Computed values

Calculations on CdMg3ZnO5 in P1 with PBEsol yield a ΔE_f of -2.1 eV per atom.